First-principles data

## IrAsTe(001) slab (space group P2_13), 6.2 Å film
BLYP results
ionisation energy: 4.5 eV

## SnTeS4 (space group P2/m), two-dimensional (2D) nanosheet, 1 layer
optPBE-vdW results
ionisation energy: 6.1 eV

## calcium cobalt fluoride (CaCoF4) (space group I4_1/a), (001) face, 8.2 Å film
DFT-LDA results
ionisation energy: 5.4 eV

## Pb3TeO4I2(010) slab (space group Amm2), 11.4 Å film
HISS+SOC results
ionisation energy: 7.2 eV

## MgSb2F8, neutral F vacancy (site 1 of 3) in a sheet, 33-atom cell
GGA-PBEsol results
ionisation energy: 4.1 eV

## AlOCl, neutral Cl vacancy in a sheet, 24-atom cell
MS2 results
remark: doubtful
ionisation energy: 6.1 eV

## LaHI2, neutral H vacancy defect (Vac_H) in a sheet, 64-atom cell
HSEsol results
ionisation energy: 4.5 eV

## Pb3SSeTe (space group C2/m), (100) surface, 13.0 Å film
HISS results
ionisation energy: 4.9 eV

## GeO2 (germanium(IV) oxide) (space group C2/m), (001) face, 15.1 Å film
r2SCAN+rVV10 results
ionisation energy: 8.7 eV

## CsSrBr3 (cesium strontium bromide) (space group R3c), (11-20) face, 8.4 Å film
GGA-PBEsol results
ionisation energy: 6.5 eV

## Y2O3 (yttrium sesquioxide), film, in (001) orientation,, about 13 Å thick, with Gd for the outermost Y
PBEsol+SOC results
ionisation energy: 3.9 eV

## magnesium ruthenium oxide (MgRuO4) (space group P2_1/c), (001) face, 5.0 Å film
r²SCAN results
ionisation energy: 5.6 eV

## ThOPo (space group P4/nmm), two-dimensional (2D) nanosheet, 2 layers
DFT-LDA results
ionisation energy: 5.2 eV

## MgO2 (magnesium dioxide) (space group Pa-3), (110) face, 3.4 Å film
GGA-PBEsol results
ionisation energy: 5.9 eV

## strontium calcium bismuth sulfide (Sr2Ca2Bi2S) (space group I4/mmm), (100) face, 12.9 Å film
HSE12 results
ionisation energy: 3.3 eV

## Rb2PoCl6(101) slab (space group I4/m), 11.9 Å film
BEEF-vdW results
ionisation energy: 7.1 eV

## SrO2 (strontium dioxide) (space group Immm), (001) face, 9.7 Å film
PBEsol+D3(BJ) results
ionisation energy: 3.4 eV

## Pb3MgS2Se2(11-20) slab (space group R3m), 6.2 Å film
HSE results
ionisation energy: 4.9 eV

## GaAl4P2Sb3 (space group Cm), (010) surface, 4.2 Å film
r²SCAN results
ionisation energy: 5.5 eV

## CoO8Cl2 (space group R-3), two-dimensional (2D) nanosheet, 1 layer
r2SCAN+rVV10 results
ionisation energy: 7.7 eV

## Cu2GeS3 (copper germanium sulphide) (space group Imm2), (010) face, 11.0 Å film
r²SCAN results
ionisation energy: 4.8 eV

## ScAsSe(001) slab (space group Pnma), 13.6 Å film
HSE results
ionisation energy: 5.0 eV

## Cu2O (red copper oxide) (space group Cmcm), (100) face, 3.7 Å film
r²SCAN results
ionisation energy: 5.3 eV
observed: Cu2O (Pn-3m): ionisation energy 5.15 eV (photoemission threshold)

## KIrS2 (space group R3m), (11-20) surface, 9.2 Å film
HISS+SOC results
ionisation energy: 4.1 eV